First-principles data

- scheelite-type BaMoO4 [I41/a]: DFT (r2SCAN) lattice thermal conductivity κa at 300 K from r2SCAN BTE calculations 2.75 W/(m K), κL along b at 300 K (r2SCAN, phonon BTE) 2.75 W/(m K), phonon thermal conductivity along the c axis at 300 K from r2SCAN Boltzmann transport calculations 2.22 W/(m K), MFP below which phonons contribute 50% of κ_lat at 300 K (r²SCAN, BTE) 15.5 nm, lattice contribution to the thermal conductivity at 300 K (directional average, single isotope per element, r2SCAN + BTE) 2.59 W/(m K), τ_4ph⁻¹/τ_tot⁻¹ for heat-carrying modes (r2SCAN-BTE, T = 300 K) 12.7 %